Calculated properties

formula	system	method	remark	transition-state destabilization relative to the clean surface, both energies referenced to the gas (positive = less stable) [eV]
reaction Ru(CH3)Cp(CO)2* → RuCp(CO)2* + CH3* on Ru(0001) precovered with 1.9 (Cp) per nm²	in-plane cell area 1.59 nm²	rev-vdW-DF2	this method missed its lab check on clean surfaces' barriers; the clean surface's value is doubtful	0.17
loss of one H atom from adsorbed CH3CH2I to the Mo(110) surface, leaving CH3CHI* and H*, at an iodine precoverage of 5.3 atoms per nm²	in-plane cell area 1.12 nm²	rev-vdW-DF2	this method missed its lab check on clean surfaces' barriers; the barrier may be too high, as the path starts above the reactants' lowest state; the layer rearranges into a higher form than its reference, and a lower one may exist; the clean surface's value is doubtful	1.47
Langmuir–Hinshelwood step BH3* + Cl* → BH2* + HCl* on the (111) surface of Ir precovered with 7.8 Cl per nm²	in-plane cell area 1.03 nm²	rev-vdW-DF2	this method missed its lab check on clean surfaces' barriers; the layer rearranges into a higher form than its reference, and a lower one may exist; the search may have missed a lower arrangement of the layer; it binds differently on the clean surface; the clean surface's value is doubtful; further bonds break past the saddle	1.58
the reaction SiH3N(CH3)2* → N(CH3)2* + SiH3* on Si-terminated tetragonal MoSi2(112) precovered with 1.8 C6H6 per nm²	1.65 nm² cell	rev-vdW-DF2	this method missed its lab check on clean surfaces' barriers; the barrier may be too high, as the path starts above the reactants' lowest state; the surface itself rearranges; the clean surface's cell may differ in width	1.09
reaction Rh(CH2CHCHCH2)(Cp)* → Rh(CH2CHCHCH)(Cp)* + H* on Rh(111) precovered with 1.9 (Cp) per nm²	in-plane cell area 1.57 nm²	optB88-vdW//rev-vdW-DF2	the same calculation in rev-vdW-DF2 missed its lab check on clean surfaces' barriers; it binds differently on the clean surface	1.14
reaction Ti(N(CH3)2)3(Cp)* → Ti(CH3NCH2)(N(CH3)2)2(Cp)* + H* on Si-terminated C54-TiSi2(111) precovered with 8.8 Cl per nm²	in-plane cell area 1.82 nm²	rev-vdW-DF2	this method missed its lab check on clean surfaces' barriers; the surface itself rearranges; counts from the reactant's rearranged layer; may include a further rebuilding of the surface; only an estimate, as no saddle converged; it binds differently on the clean surface	-0.30
the reaction SiCl4* → SiCl3* + Cl* on Si-terminated CoSi2(111) precovered with 5.4 Co per nm²	1.12 nm² cell	optB88-vdW//rev-vdW-DF2	the same calculation in rev-vdW-DF2 missed its lab check on clean surfaces' barriers; the program warned about an electronic state; the saddle is mainly another motion than the bond's breaking; it binds differently on the clean surface	-1.41
the reaction RuH2(PF3)4* → RuH2(PF3)3* + PF3* on Al-terminated RuAl(100) precovered with 13.6 H per nm²	1.61 nm² cell	r2SCAN+rVV10//rev-vdW-DF2	the same calculation in rev-vdW-DF2 missed its lab check on clean surfaces' barriers; only an estimate, as no saddle converged; the clean surface's value is doubtful	-0.46